Simulation summary

formula; symmetry; case; theory; result
SnO2; -; sheet, on the lattice of PtO2; hybrid DFT (HSE06); ionization potential 9.83 eV
K5RbS6; Amm2; -4.5% equibiaxial strain in (100); HSE06@PBE; calculated minimum direct band gap 2.622 eV